At the r2SCAN+rVV10 level, an MFM capacitor at V = 0 (film: Pca21 Hf0.5Zr0.5O2 (001), both electrodes: Mo (110)) (8 cation planes thick, ordered alloy, bcc Mo strained to fit the film, abrupt single-domain model, polarization counted from cubic fluorite, with 1/6 O added for each outermost cation at its top interface, polarized toward the top interface, at the interface that the polarization points away from) (remark: not checked against measurements) shows an interfacial Zr–Mo contact density (Zr in the film, Mo in the electrode) of 13.9 per nm², a minimum d(Zr–Mo) across the interface (film Zr, electrode Mo) of 2.94 Å and a mean contact distance between the film's zirconium and the electrode's molybdenum atoms of 3.41 Å.